DFT results

Q: What does HSE06 give for the Ir<sub>Hf</sub> defect in t-hafnium(IV) oxide (remark: this charge state isn't settled)?
A: The nearest-neighbour Ir–O distance, charge state +1 is 1.86 Å, the magnitude of the Ir displacement from its lattice site for defect charge +1 is 0.37 Å, the nearest-neighbour Ir–O distance, charge state 0 is 1.94 Å, the magnitude of the Ir displacement from its lattice site for defect charge 0 is 0.34 Å, the nearest-neighbour Ir–O distance, charge state -1 is 2.03 Å and the magnitude of the Ir displacement from its lattice site for defect charge -1 is 0.39 Å.

Task: estimate the HSE06 result for the Ir<sub>Li</sub> defect in ferroelectric lithium metaniobate.
Answer: nearest-neighbour Ir–O distance, charge state -4 1.97 Å and magnitude of the Ir displacement from its lattice site for defect charge -4 1.03 Å